First-principles data

We ran SevenNet-l3i5 (machine-learned potential) on IrNiZnZr [F$\bar{4}$3m] and found that its cell volume per atom is 15 Å³/atom.

When CaCuZnAl [R3m] is calculated with vdW-DF3-opt2, the ΔE$_f$ is -0.3 eV/atom.